reaction MoO2F2(g) + 3/2 Si2H6(g) → Mo(s) + SiF2(g) + 2 SiO(g) + 9/2 H2(g) by RPBE//rev-vdW-DF2 (remark: this method missed its lab check, putting depositions too far uphill) -> reaction energy (electronic) 2.37 eV, reaction Gibbs energy at 200 °C with all gaseous species at partial pressures of 1 bar -0.82 eV, reaction Gibbs energy at 300 °C with all gaseous species at partial pressures of 1 bar -1.43 eV, reaction Gibbs energy at 400 °C with all gaseous species at partial pressures of 1 bar -2.04 eV
reaction Ru(acac)3(g) + 24 H2O(g) → Ru(s) + 15 CO2(g) + 69/2 H2(g), acac: acetylacetonate by rev-vdW-DF2 (remark: this method missed its lab check, putting depositions too far uphill) -> reaction energy (electronic) 12.68 eV, reaction Gibbs energy at 200 °C with all gaseous species at partial pressures of 1 bar -6.70 eV, reaction Gibbs energy at 300 °C with all gaseous species at partial pressures of 1 bar -9.42 eV, reaction Gibbs energy at 400 °C with all gaseous species at partial pressures of 1 bar -12.24 eV
reaction Rh(acac)(CO)2(g) + 27/2 O3(g) → Rh(s) + 7 CO2(g) + 27/2 O2(g) + 7/2 H2O(g), acac: acetylacetonate by r2SCAN+rVV10//rev-vdW-DF2 (remark: this method missed its lab check, putting depositions too far uphill) -> reaction energy (electronic) -52.60 eV, reaction Gibbs energy at 200 °C with all gaseous species at partial pressures of 1 bar -58.71 eV, reaction Gibbs energy at 300 °C with all gaseous species at partial pressures of 1 bar -60.03 eV, reaction Gibbs energy at 400 °C with all gaseous species at partial pressures of 1 bar -61.31 eV
reaction Ir(EtCp)(chd)(g) + 3/16 chd(g) → Ir(s) + cyclo[C(CHCH3)CHCHCHCH](g) + C6H6(g) + 9/8 CH4(g), chd: 1,3-cyclohexadiene by r2SCAN+rVV10//rev-vdW-DF2 (remark: this method missed its lab check, putting depositions too far uphill) -> reaction energy (electronic) -0.67 eV, reaction Gibbs energy at 200 °C with all gaseous species at partial pressures of 1 bar -2.34 eV, reaction Gibbs energy at 300 °C with all gaseous species at partial pressures of 1 bar -2.65 eV, reaction Gibbs energy at 400 °C with all gaseous species at partial pressures of 1 bar -2.97 eV